Simulation summary

the H_i defect in amorphous In-Ga-Sn-Zn oxide (In:Ga:Sn:Zn = 2:1:1:2) (E$_{F}$ = E$_{CBM}$, μ = ½E(H$_{2}$)) was studied in HSE06 (relaxed in HSE06) (remark: a learned potential made the glass; the activation energy is too high, to judge by measurements on In-Ga-Zn oxides), where its sample-to-sample σ of the lowest-site formation energy plus long-range migration barrier, q = +1 equals 0.12 eV.
Within HSE06, H interstitial in amorphous Ga-Zn-O (Ga:Zn = 2:1) (E$_{F}$ = E$_{CBM}$, μ = ½E(H$_{2}$)) (remark: a learned potential made the glass; the activation energy is too high, to judge by measurements) is found to have a sample-to-sample σ of the lowest-site formation energy plus long-range migration barrier, q = +1 of 0.19 eV.
H interstitial in amorphous InGaZnO$_{4}$ (cooling rate 3 K/ps) (E$_{F}$ = E$_{CBM}$, μ = ½E(H$_{2}$)) was studied in HSE06 (remark: a learned potential made the glass; the activation energy is too high, to judge by measurements), where its sample-to-sample σ of the lowest-site formation energy plus long-range migration barrier, q = +1 equals 0.10 eV.